Zn5Mn2Sb (I4mm) by DFT (r2SCAN) (remark: not the ground state) -> DOS within ~0.2 eV of EF 0.452 states/eV per atom, largest single-site spin moment (m_max) 3.930 μB
TmMg3 (No. 221), on the lattice of TmIn3 by rMS-RPBEl -> DOS within ~0.2 eV of EF 2.256 states/eV per atom, Fermi-surface average of vF 1.868 10⁵ m/s, near-EF spin polarization -67.43 %, largest single-site spin moment (m_max) 1.367 μB
B2 RuAl (Pm-3m), +3% shear strain between [001] and [110] by OFR2 -> DOS within ~0.2 eV of EF 0.773 states/eV per atom, Fermi-surface average of vF 5.643 10⁵ m/s, E_strained − E_unstrained 5.093 meV per atom, shear stress σs 4.145 GPa
CaMgSb (No. 139) by DFT (r2SCAN) -> DOS within ~0.2 eV of EF 0.206 states/eV per atom
TiAuAl (No. 194), +0.75% biaxial strain in the (10-10) plane by LDA+SOC -> DOS within ~0.2 eV of EF 0.957 states/eV per atom
HfZr3Sb2As2 (No. 156) by DFT-PBEsol (remark: doubtful) -> DOS within ~0.2 eV of EF 0.242 states/eV per atom
NbSn2Se2S4 (No. 12), -1.5% biaxial strain in the (001) plane by r2SCAN+D3(BJ)-ATM -> DOS within ~0.2 eV of EF 0.215 states/eV per atom, E_strained − E_unstrained 3.045 meV per atom, direction-averaged in-plane stress σip (positive for tension) -1.447 GPa
LiMgIr4Sn4 (No. 25) by DFT-PBEsol -> DOS within ~0.2 eV of EF 0.425 states/eV per atom
CoZn3 (No. 139) by DFT (r2SCAN) -> DOS within ~0.2 eV of EF 0.535 states/eV per atom, Fermi-surface average of vF 3.712 10⁵ m/s
ScTaCoSi2 (No. 12), at 2 GPa by AM05 -> DOS within ~0.2 eV of EF 0.660 states/eV per atom
TaPt2Se3Te3 (No. 8), at 2 GPa by DFT (LDA) -> DOS within ~0.2 eV of EF 0.507 states/eV per atom
Fe6InSi (No. 166), no spin by DFT-PBEsol -> DOS within ~0.2 eV of EF 2.022 states/eV per atom, total energy with respect to the ferromagnetically initialised solution 255.1 meV per Fe atom
Cd4Sb2S (No. 139) by PBEsol+D3(BJ) -> DOS within ~0.2 eV of EF 0.385 states/eV per atom
full-Heusler ZrCo2Ga by DFT (LDA) -> DOS within ~0.2 eV of EF 0.750 states/eV per atom, Fermi-surface average of vF 2.480 10⁵ m/s, near-EF spin polarization 21.42 %, largest single-site spin moment (m_max) 0.389 μB
InBiS2 (No. 166), +0.8% biaxial strain in the (0001) plane by DFT (r2SCAN) -> DOS within ~0.2 eV of EF 0.136 states/eV per atom, E_strained − E_unstrained 1.161 meV per atom, direction-averaged in-plane stress σip (positive for tension) 0.942 GPa
Hf6Bi2As (No. 189) by optB88-vdW -> DOS within ~0.2 eV of EF 0.745 states/eV per atom
Mo2GaC MAX phase by DFT-PBEsol -> DOS within ~0.2 eV of EF 0.557 states/eV per atom
dinickel boride (No. 140), +0.5% uniaxial strain along [001] by hybrid DFT (HSE06) -> DOS within ~0.2 eV of EF 0.363 states/eV per atom
CoIrAl (No. 216) by SOGGA -> DOS within ~0.2 eV of EF 0.708 states/eV per atom, Fermi-surface average of vF 3.477 10⁵ m/s, near-EF spin polarization -63.03 %, largest single-site spin moment (m_max) 1.771 μB
Zn2Ga3AlIn2 (Immm) by vdW-DF-cx -> DOS within ~0.2 eV of EF 0.338 states/eV per atom
CoRu8 (I4/mmm) by AM05 -> DOS within ~0.2 eV of EF 1.109 states/eV per atom
SnV2S5Te (P3m1), +1.5% biaxial strain in the (0001) plane by vdW-DF2 -> DOS within ~0.2 eV of EF 0.338 states/eV per atom, near-EF spin polarization 44.49 %, largest single-site spin moment (m_max) 1.233 μB, E_strained − E_unstrained 4.351 meV per atom, direction-averaged in-plane stress σip (positive for tension) 2.017 GPa
beta1-Cu3Al, -0.5% uniaxial strain along [111] by SCAN -> DOS within ~0.2 eV of EF 0.254 states/eV per atom, Fermi-surface average of vF 12.24 10⁵ m/s
RuAgP (F-43m) by DFT (LDA) -> DOS within ~0.2 eV of EF 0.510 states/eV per atom, Fermi-surface average of vF 5.818 10⁵ m/s